First-principles data

formula  symmetry  system  theory  remark  result  measured
AlPt2Hf2Sb  Fdd2, #43  -  r²SCANh  -  calculated widest gap near the Fermi level 1.519 eV; calculated gap between filled and empty levels 1.519 eV  -
CdSnF6  P4/mmm  -  HSE06  doubtful: the run may have ended in a false, metastable or unconverged electronic or spin state  calculated band gap 0.2 eV  -
InAu4Sc2Mg(11-20)  R-3m, #166  11.7 Å slab  PBEsol  -  density of states within about 0.2 eV of the Fermi level 0.537 states/eV per atom  -
CdCrO6I  P312, #149  -  r2SCAN  not the ground state  lattice constant a 5.107 Å; lattice constant c 4.829 Å  -
Al5P2AsSb2(11-20)  R3m, #160  6.1 Å slab  MACE-MPA-0 (machine-learned potential)  -  surface energy 0.5 J/m²  -
VCoO4(110)  Cmcm, #63  13.5 Å slab  PBEsol  -  largest spin moment on one atom 0.478 μB  -
tetragonal zircon BiVO4  I41/amd  Re substituting for V, 1 in 6  PBEsol  -  net spin moment of the cell 2 μB  -
Sr2RuFeO6  C2/m  neutral Sr vacancy, 40-atom cell  PBEsol  doubtful: the moment doesn't fit the electron count, so bands are partly filled on this k-mesh  density of states within about 0.4 eV of the Fermi level 0.456 states/eV per atom; spin polarisation near the Fermi level 30.86 %; net spin moment of the cell 16.68 μB; largest spin moment on one atom 3.223 μB  -
In2Na2SiS6  Cc, #9  neutral S self-interstitial (S_{i}), supercell of 44 atoms  HSE06  -  calculated widest gap near the Fermi level 2.730 eV; calculated gap between filled and empty levels 2.730 eV  undoped In2Na2SiS6 (monoclinic, Cc): band gap 3.27 eV
TaCu3S3Te  R3m, #160  -  r²SCAN+D3(BJ)-ATM  -  calculated widest gap near the Fermi level 1.761 eV; calculated gap between filled and empty levels 1.761 eV  -
GaInPd2Ca  -  (100) thin film, ~9 Å thick, indexed on the ordered crystal's axes, outermost Ga replaced by Sn  PBEsol  -  work function 4.0 eV  -
NiPt8(001)  I4/mmm, #139  3.9 Å slab  r2SCAN  -  density of states within about 0.2 eV of the Fermi level 1.186 states/eV per atom; spin polarisation near the Fermi level -16.15 %; largest spin moment on one atom 1.157 μB  -